Calculated properties

interstitial H near the interface of Si4O5N2 on Si(001), 0.1 Å into the Si from interface 1, bonded to 1 N at charge +1, bonded to 1 Si at charge -1 | TASK (remark: one site in one model; the same calculation in HSE06 missed its lab check) | effective correlation energy U (charge 0) -0.48 eV
N vacancy near the interface, SiO2 on Si3N4, 6.2 Å into the amorphous Si3N4 from interface 2, at a site bonded to 3 Si | DFT-HSE06 (remark: one site in one model; a nearby site is lower; a lower state of another sort isn't counted; includes a wider rearrangement of the stack; not converged with the cell's size; this method missed its lab check) | effective correlation energy U (charge +2) -0.15 eV
one N atom replacing one O atom in a-InGaZnO4 cooled at a rate of 270 K ps⁻¹, at an O site originally bonded to Ga at 1.82 Å, In at 2.14 Å, In at 2.32 Å | DFT-r2SCAN (remark: a learned potential made the glass; not checked against measurements, and a related check on crystals missed; a single hole may be bound too weakly; one site in one model) | effective correlation energy U -0.50 eV
N on O's site in amorphous In-Ga oxide (In:Ga = 1:5), at an O site originally bonded to Ga at 1.87 Å, Ga at 1.89 Å, In at 2.13 Å | DFT-HSE06 (remark: a learned potential made the glass; not checked against measurements, and a related check on crystals missed; a single hole may be bound too weakly; one site in one model) | effective correlation energy U -0.26 eV